- Na3LiMg2Zn2F12 [I41/acd], (101) surface: r2SCAN (remark: perhaps lowered by a distortion) surface formation energy 0.6 J m-2
- LiCu2Se2 [P-421m], (111) surface: r2SCAN surface formation energy 0.4 J m-2
- LaPd4Al(0 0 1) [P4/mmm]: r2SCAN surface formation energy 1.3 J m-2
- tetragonal CaTiO3(1 0 0) [I4/mcm]: r2SCAN+rVV10 surface formation energy 1.4 J m-2
- L21 Ru2VGe(2 1 1): r2SCAN+rVV10 surface formation energy 2.5 J m-2
- L12 Pt3Pb [Pm-3m], (111) surface: r2SCAN surface formation energy 1.1 J m-2
- Ta3Ga2Si4(3 3 1) [Fddd]: r2SCAN surface formation energy 2.1 J m-2
- Ca8As2S5 [I4/mmm], (110) surface: r2SCAN surface formation energy 0.6 J m-2
- RuB [P-6m2], (21-30) surface: r2SCAN surface formation energy 3.1 J m-2
- LuAlO3(1 0 0) [Ia-3]: r2SCAN surface formation energy 1.7 J m-2
- (NH4)3MgZn4Ga2F15(2 0 1) [C2]: r2SCAN surface formation energy 0.4 J m-2
- Sn3Te4(0001) [R-3m]: r2SCAN+rVV10 surface formation energy 0.2 J m-2
- Co2WN3 [Imm2], (010) surface: r2SCAN surface formation energy 1.1 J m-2
- CaYGaGeO6(1 2 1) [Pm]: r2SCAN surface formation energy 1.4 J m-2
- HfTa2Fe2CuInSb2(0 1 0) [Imm2], no spin: r2SCAN (remark: may be polar) surface formation energy 2.0 J m-2
- ZrGaAlGe(0 0 1) [I-4m2]: r2SCAN surface formation energy 1.0 J m-2
- Ca3CuAsSe2(20-23) [P63/mmc]: r2SCAN+rVV10 (remark: may be polar) surface formation energy 1.1 J m-2
- ZnPtO3 [R-3], (0001) surface: r2SCAN surface formation energy 0.5 J m-2
- ordered Hf0.5Ti0.5O2(1 0 0) [I41/amd]: r2SCAN (remark: perhaps lowered by a distortion) surface formation energy 0.8 J m-2
- Y3Ni2RhSb3(1 1 0) [Imm2], no spin: PBEsol surface formation energy 1.4 J m-2
- LiAl2SbTe2(0 0 1) [I-4m2]: r2SCAN+rVV10 (remark: may be polar) surface formation energy 0.9 J m-2
- AgNi2CoO6 [C2/m], (001) surface, no spin: r2SCAN+U+rVV10 surface formation energy 0.7 J m-2
- InGaN2 [Pna21], (110) surface: r2SCAN+rVV10 surface formation energy 1.9 J m-2
- Mg32TeSe25S6(11-21) [P-6m2]: r2SCAN surface formation energy 0.6 J m-2